Simulation summary

Crystal, Symmetry, Theory, Mass per unit volume [g/cm^3], ⟨d_NN⟩ [Å], Unit-cell parameter a [Å], Lattice parameter b [Å], Cell parameter along the c axis [Å], Mean V-site bond distance (CN = 12) [Å]
Si2 V1 Zr1, Pmmm, DFT (PBE), 5.282, 2.653, 3.632, 3.868, 4.439, 2.821